r²SCAN+SOC predicts that a (010) slab of ordered W0.5Mo0.5Ge2 in Cmmm, No. 65 (16.4 Å film) has a density of states within about 0.2 eV of the Fermi level of 0.436 states/eV per atom.